[LAK with a full core hole on r2SCAN geometries] amorphous In-Ga-Zn oxide (In:Ga:Zn = 3:2:1), O atom (of those within 4 Å) whose 1s level changes most at an O vacancy (charge 0) (remark: such values missed their lab check; a learned potential made the glass; some sites may ionize in a larger cell; some sites aren't minima in HSE06; some sites include a lasting rearrangement of the glass): shift of the onset of the O K-edge absorption (relative to the same atom without the defect, mean over the 7 sites where it's bonded to 2 In and 1 Ga) = -0.25 eV, shift of the onset of the O K-edge absorption (relative to the same atom without the defect, mean over the 3 sites where it's bonded to 3 In) = -0.58 eV, shift of the onset of the O K-edge absorption (relative to the same atom without the defect, mean over the 7 sites where it's bonded to 1 In, 1 Ga and 1 Zn) = -0.19 eV, shift of the centroid of the O K-edge absorption (relative to the same atom without the defect, mean over 32 sites) = 0.00 eV, shift of the centroid of the O K-edge absorption (relative to the same atom without the defect, lowest of 32 sites) = -0.39 eV, shift of the centroid of the O K-edge absorption (relative to the same atom without the defect, highest of 32 sites) = 0.90 eV